DFT-r2SCAN predicts that neutral Ga on the Al site (Ga_Al) (site 2 of 2) in ordered Ga0.5Al0.5As0.25Sb0.75 (P3m1) (32-atom cell, chemical potentials of the pure elements) has a formation energy of 0.08 eV.
DFT-PBEsol gives the neutral Ir vacancy (V_Ir) (site 2 of 2) in ordered Mg1.5Zn0.5IrSi (P3m1) (32-atom cell, chemical potentials of the pure elements) (remark: doubtful) a formation energy of 3.53 eV.
DFT-HSE06 gives a neutral Zr vacancy (14-fold site) in Zr6FeBi2 (P31m) (27-atom cell, from the pure elements) (remark: doubtful: it includes the strain energy of another functional's geometry) a formation energy of 2.90 eV.
HSE06+D3(BJ) predicts that a neutral Li interstitial in Ta2Sn3Se10 (P-3m1) (45-atom cell, from the pure elements) (remark: doubtful: it includes the strain energy of another functional's geometry) has a formation energy of -1.64 eV.
HSE06+D3(BJ) gives neutral S on the Ga site (S_Ga) (site 3 of 3) in ordered In0.625Ga0.375Se0.625S0.375 (P3m1) (48-atom cell, chemical potentials of the pure elements) (remark: doubtful: it includes the strain energy of another functional's geometry) a formation energy of 2.55 eV.
r2SCAN+SOC gives the neutral Sc vacancy (V_Sc) (next to 3 As, 2 S and 1 Se) in Sc6As3SeS2 (C2/m) (36-atom cell, chemical potentials of the pure elements) (remark: doubtful: it includes the strain energy of another functional's geometry) a formation energy of 2.29 eV.
DFT-r2SCAN predicts that a neutral H interstitial (H_i) in Y5S6 (C2/m) (33-atom host supercell, S-rich regime) has a formation energy of 0.26 eV.
DFT-PBEsol predicts that the neutral Se vacancy (V_Se) (4-fold site) in Rh2CrSe4 (P-1) (28-atom cell, chemical potentials of the pure elements) has a formation energy of 2.20 eV.
WC gives a neutral Pt vacancy in RuPt (R-3m) (32-atom cell, Pt-rich) (remark: doubtful: it includes the strain energy of another functional's geometry) a formation energy of 1.81 eV.
r2SCAN+D4 predicts that a neutral Au vacancy (14-fold site) in BaAu8Cu4 (C2/m) (26-atom cell, from the pure elements) has a formation energy of 0.64 eV.
DFT-HSE06 predicts that the neutral Si vacancy (V_Si) in Cu4Nb4TaSi4 (I4/m) (26-atom cell, chemical potentials of the pure elements) (remark: doubtful: it includes the strain energy of another functional's geometry) has a formation energy of 3.88 eV.
DFT-PBEsol gives the neutral Sn vacancy (V_Sn) in SnGe6 (P-1) (28-atom host supercell, Ge-rich regime) a formation energy of 2.12 eV.
DFT-r2SCAN predicts that the neutral O vacancy (V_O) in OsCs3O4 (I4/mmm) (32-atom cell, chemical potentials of the pure elements) (remark: doubtful: the cells may differ in a second way, such as a distortion that only some of them made, so their differences needn't come from the stated change) has a formation energy of 2.03 eV.
DFT-HSE06 gives the neutral Br vacancy (V_Br) (site 1 of 2) in WRb2ClBr5 (I4mm) (36-atom cell, chemical potentials of the pure elements) (remark: doubtful: it includes the strain energy of another functional's geometry) a formation energy of 2.52 eV.
MACE-MPA-0 (machine-learned potential) gives the neutral O vacancy (V_O) (site 5 of 8) in Ti2NbHfO8 (Pmm2) (24-atom cell, chemical potentials of the pure elements) a formation energy of 5.21 eV.
PET-OMat-S (machine-learned potential) predicts that the neutral Pd vacancy (V_Pd) (site 2 of 3) in Pd4CaSr2Sb3 (P-4m2) (30-atom cell, chemical potentials of the pure elements) has a formation energy of 1.00 eV.
DFT-PBEsol gives the neutral Ag vacancy (V_Ag) in AgPd3Hf2 (P4mm) (24-atom cell, chemical potentials of the pure elements) a formation energy of 1.77 eV.
PET-MAD-S 1.6 (machine-learned potential) predicts that the neutral Ru vacancy (V_Ru) in IrRu2Si3 (P4/mmm) (24-atom cell, chemical potentials of the pure elements) has a formation energy of 1.97 eV.
DFT-r2SCAN predicts that the neutral Ge vacancy (V_Ge) (site 2 of 7) in Sn5Si2Ge7 (R3m) (42-atom cell, chemical potentials of the pure elements) (remark: doubtful: a label or description may not fit the structure that was computed) has a formation energy of 0.49 eV.
DFT-HSE06 predicts that a neutral Ni-on-Ge antisite in Heusler LiNi2Ge (Fm-3m) (32-atom cell, from the pure elements) (remark: doubtful: it includes the strain energy of another functional's geometry) has a formation energy of 2.25 eV.
MACE-MPA-0 (machine-learned potential) gives a neutral Cl-on-As antisite (site 1 of 2) in Ba4As2ClI (P2/m) (32-atom cell, from the pure elements) a formation energy of -1.13 eV.
MACE-MPA-0 (machine-learned potential) gives the neutral Zn vacancy (V_Zn) in ZnFeZr6 (C2/m) (32-atom cell, chemical potentials of the pure elements) a formation energy of 1.00 eV.
DFT-HSE06 predicts that the neutral Ni vacancy (V_Ni) (site 2 of 2) in Ni6PtCo (P-6m2) (24-atom cell, chemical potentials of the pure elements) (remark: doubtful: it includes the strain energy of another functional's geometry) has a formation energy of 0.75 eV.
DFT-r2SCAN predicts that a neutral O interstitial (O_i) in Fe2EuBaO5 (P4/mmm) (36-atom cell, chemical potentials of the pure elements) (remark: not the ground state) has a formation energy of -2.06 eV.
r2SCAN+D3(BJ) gives a neutral Ag interstitial (Ag_i) in Ag3Ca5 (Fmmm) (32-atom host supercell, Ag-rich regime) (remark: doubtful: it includes the strain energy of another functional's geometry) a formation energy of 0.44 eV.
SCAN+rVV10 predicts that a neutral Mg interstitial (Mg_i) in Mg3Si2 (P4/mbm) (40-atom host supercell, Si-rich regime) (remark: doubtful: it includes the strain energy of another functional's geometry) has a formation energy of 1.74 eV.
DFT-r2SCAN predicts that the neutral P vacancy (V_P) in CoHfP (Pnma) (24-atom cell, chemical potentials of the pure elements) has a formation energy of 4.55 eV.
DFT-HSE06 gives the neutral Ba vacancy (V_Ba) in NbCrBa2O6 (Fm-3m) (40-atom cell, chemical potentials of the pure elements) (remark: not the ground state; doubtful: it includes the strain energy of another functional's geometry) a formation energy of 9.75 eV.
DFT-PBEsol predicts that a neutral H interstitial (H_i) in AlCuPtTi (F-43m) (32-atom cell, chemical potentials of the pure elements) has a formation energy of 0.43 eV.
DFT-r2SCAN gives the neutral Sc vacancy (V_Sc) (site 2 of 2) in SnSc2MgN4 (Pmm2) (32-atom cell, chemical potentials of the pure elements) a formation energy of 10.30 eV.
DFT-r2SCAN gives a neutral Mn vacancy in HfNbMnCo (F-43m) (32-atom cell, from the pure elements) a formation energy of 1.15 eV.
PET-OMat-S (machine-learned potential) predicts that a neutral N interstitial (N_i) in Al2TaTi3N2 (P3m1) (32-atom cell, chemical potentials of the pure elements) has a formation energy of -0.95 eV.